At the HSE06 on r²SCAN geometries level, a Zn atom (bonded to 4 O at 1.93 to 2.06 Å) in amorphous In-Zn-O with In:Zn = 1:3 (defect-free, melt-quenched sample 5) (remark: such values missed their lab check; a learned potential made the glass) shows a quadrupole coupling C_Q of ⁶⁷Zn of 29.6 MHz.
At the ωB97M-V//ωB97X-D3(BJ) level, the protolytic elimination of HCl from WCl4I + HI to form WCl3I2 in the gas phase (remark: this method missed its lab check on transition metals' reaction enthalpies; strong spin-orbit coupling is left out) shows a reaction enthalpy at 298 K of 5.1 kJ/mol, a Gibbs energy of reaction at 100 °C and 1 bar of 6.7 kJ/mol, a Gibbs energy of reaction at 200 °C and 1 bar of 7.3 kJ/mol, a Gibbs energy of reaction at 300 °C and 1 bar of 7.8 kJ/mol and a Gibbs energy of reaction at 400 °C and 1 bar of 8.4 kJ/mol.
At the r²SCAN level, H at an interstitial site in amorphous Al-Sn-Zn oxide (Al:Sn:Zn = 1:2:4 at. ratio) (charge: -1, species: hydroxyl, metal neighbors of O: Sn 2.09 Å, Zn 2.19 Å, Sn 2.50 Å, H to next O: 2.4 Å) (remark: a learned potential made the glass; this method's wavenumbers just missed their lab check) shows a harmonic O-H stretch wavenumber of 3697 cm-1, a O-H bond length of 0.968 Å and a Bader charge of H of 0.58 e.
At the r²SCAN-D4//ωB97X-D3(BJ) level, an intermediate of the gas-phase ligand exchange Zr(N(CH3)2)4 + AlH3 → ZrH(N(CH3)2)3 + AlH2(N(CH3)2) (spin singlet, original and newly formed bonds coexisting) (remark: not checked against measurements) shows an enthalpy at 298 K relative to the separated reactants of -169.3 kJ/mol.
According to r²SCAN+rVV10, ZrO2 in the antipolar Pbca structure, dual-substituted on the cation sublattice with 6.25% La and 6.25% Ta (on a (001) polar-phase template at -2% epitaxial strain, in its own energetically favored orientation, one Zr28La2Ta2O64 quasirandom configuration) has an effective coordination number of La of 6.9, a mean bond length of La of 2.379 Å, an effective coordination number of Zr of 6.7, a mean bond length of Zr of 2.151 Å, an effective coordination number of Ta of 6.7 and a mean bond length of Ta of 2.053 Å.
According to HSE06, Cl(C)-Mg(Si) in 4H-SiC (P63mc, No. 186) (4H polytype, charge 0, spin 1/2, on the hexagonal site of C and the quasi-cubic site of Si, about C1 symmetry, nucleus: Si with 4 C at 1.88 to 1.89 Å and 1 Si at 2.61 Å, 2.61 Å from the atom with the most spin) (remark: the isotropic part lacks core polarization) has an isotropic ²⁹Si hyperfine coupling a of -29.9 MHz and an axial ²⁹Si hyperfine coupling b (A∥ = a + 2b) of -1.39 MHz.
According to RPBE on r²SCAN+rVV10 geometries, a shorted thin-film capacitor of wurtzite-structured ZnO(0001) with N-terminated ZrN(111) as top and bottom electrodes (film: 8 cation layers, single domain, electrodes: cubic (B1) ZrN strained to film, interfaces: abrupt) (remark: the same calculation in r2SCAN+rVV10 missed its lab check; carriers spilled into the film in r2SCAN+rVV10, so barriers and fields reflect a pinned band edge, not the interface; includes any change in the interface's bonding) has a change in the electron barrier on polarization switching (pointing away from the electrode minus toward it) of 1.23 eV.
At the RPBE//rev-vdW-DF2 level, *N2H4 → *NH2NH + *H on Ru(0001) predosed with oxygen to 5.9 atoms nm⁻² (supercell area of 1.02 nm²) (remark: not checked against measurements) shows a reaction energy (each species adsorbed separately) of -0.06 eV.
According to DD-r²SCAN, F(N)-Mn(Ga) in wurtzite GaN (P63mc, No. 186) (lowest-energy structure taken separately for each charge) (remark: not checked against measurements) has a relaxation volume (charge -1, Fermi level at the valence band top) of 8.2 Å³, a relaxation volume (charge -1, Fermi level at the conduction band bottom) of 2.2 Å³, a slope of the formation energy with tensile biaxial strain in the (001) plane (charge -1, Fermi level at the valence band top) of -39 meV/%, a slope of the formation energy with tensile strain under uniaxial stress along [100] (charge -1, Fermi level at the valence band top, minimum over orientations) of -31 meV/% and a slope of the formation energy with tensile strain under uniaxial stress along [100] (charge -1, Fermi level at the valence band top, maximum over orientations) of 19 meV/%.
At the r²SCAN+rVV10//rev-vdW-DF2 level, the reaction Ir(CH2CHCH2)3* + O* → Ir(CH2CHCH2)2(CH2CCH2)* + OH* on Ir(211) precovered with 7.7 O per nm² (1.82 nm² cell) (remark: the same calculation in rev-vdW-DF2 missed its lab check on clean surfaces' barriers; the surface itself rearranges; the layer rearranges into a higher form than its reference, and a lower one may exist) shows an activation barrier from the separately adsorbed reactants of 0.32 eV.
According to HISS, vacant As site near the boundary between HfO2 and GaAs(110) (3.1 Å into the GaAs from interface 1, the upper (110) face of GaAs against HfO2, at a site bonded to 4 Ga, Fermi level at the VBM of GaAs, against grey As) (remark: one site in one model; the defect moves or rebonds away from this site; not checked against measurements) has a formation energy (charge +1) of 1.86 eV, a formation energy (charge 0) of 2.88 eV, a formation energy (charge -1) of 3.58 eV and a formation energy (charge -2) of 5.20 eV.
At the r²SCAN level, CoAl (Pm-3m) (in shear on (110) along [1-11], other stresses relaxed) (remark: run without spin, though a magnetic state lies lower at the highest stress) shows a strain normal to the plane (at 1.4% shear strain) of 0.0 %, a strain normal to the plane (at 3.5% shear strain) of 0.2 %, a strain normal to the plane (at 7% shear strain) of 0.6 %, a strain normal to the plane (at 10.5% shear strain) of 1.1 %, a strain normal to the plane (at 14% shear strain) of 1.7 % and a strain normal to the plane (at 17.5% shear strain) of 2.3 %.